Computed values

Q: What does harmonic transition-state theory on optB88-vdW//rev-vdW-DF2 give for the reaction SiH3Cl* → SiH2Cl* + H* on Si-terminated MnP-type RhSi(011) (axes b < a < c) precovered with 4.4 PF3 per nm² (1.58 nm² cell) (remark: the same calculation in rev-vdW-DF2 missed its lab check on clean surfaces' barriers; an adsorbed state may be short-lived)?
A: The base-10 logarithm of the forward reaction rate constant in s⁻¹ at 200 °C is 8.1, the base-10 logarithm of the forward reaction rate constant in s⁻¹ at 300 °C is 8.5 and the base-10 logarithm of the forward reaction rate constant in s⁻¹ at 400 °C is 8.8.

Task: estimate the harmonic transition-state theory on r2SCAN+rVV10//rev-vdW-DF2 result for the reaction Ru(dmbd)* → Ru(CH3C(CH)C(CH2)CH3)* + H* on Ru/Si-terminated CsCl-type RuSi(110) precovered with 14.4 Si per nm² (0.97 nm² cell, dmbd: 2,3-dimethylbutadiene) (remark: the same calculation in rev-vdW-DF2 missed its lab check on clean surfaces' barriers; the barrier may be too high, as the path starts above the reactants' lowest state; the surface itself rearranges; the layer rearranges into a higher form than its reference, and a lower one may exist; the barrier may be too low, as DFT didn't follow the whole path).
Answer: base-10 logarithm of the forward reaction rate constant in s⁻¹ at 200 °C -6.6, base-10 logarithm of the forward reaction rate constant in s⁻¹ at 300 °C -3.2 and base-10 logarithm of the forward reaction rate constant in s⁻¹ at 400 °C -0.9

Q: What does harmonic transition-state theory on RPBE//rev-vdW-DF2 give for the reaction Sc(MeCp)3* + H* → Sc(MeCp)2* + MeCpH* on Al/Sc-terminated Al3Sc(111) precovered with 6.9 H per nm² (2.03 nm² cell, MeCpH: 1-methylcyclopentadiene) (remark: the surface itself rearranges; the layer rearranges into a higher form than its reference, and a lower one may exist; the search may have missed a lower arrangement of the layer; the path may rise further; the barrier may be too low, as DFT didn't follow the whole path; only an estimate, as no saddle converged; may be too fast, as any rise to the separated fragments isn't counted)?
A: The log10 of the forward rate constant in s⁻¹ at 200 °C, per site at unit coverages is -2.4, the log10 of the forward rate constant in s⁻¹ at 300 °C, per site at unit coverages is 0.4 and the log10 of the forward rate constant in s⁻¹ at 400 °C, per site at unit coverages is 2.4.

Q: What does harmonic transition-state theory on rev-vdW-DF2 give for the reaction Ir(acac)(CO)2* → Ir(CH3C(O)CHC(CH2)O)(CO)2* + H* on Ir(100) (acac: acetylacetonate) (remark: this method missed its lab check on barriers; it probably has a faster way to split)?
A: The base-10 logarithm of the forward reaction rate constant in s⁻¹ at 200 °C is 7.6, the base-10 logarithm of the forward reaction rate constant in s⁻¹ at 300 °C is 8.5, the base-10 logarithm of the forward reaction rate constant in s⁻¹ at 400 °C is 9.1, the log10 of the reverse reaction rate per site in s⁻¹ at unit coverages and 300 °C is 0.3 and the log10 of the reactive sticking probability at 300 °C is 0.0.